Computed values

NaB3CN2 (space group Cmcm) | DFT (r2SCAN) | formation energy from the elements: -0.88 eV per atom
EuBiGeO6 (space group P312) | r2SCAN+rVV10 | largest site-resolved magnetic moment: 5.97 μB | μ_0M: 0.59 T | energy change from FM to the most stable non-FM ordering: 1 meV per magnetic atom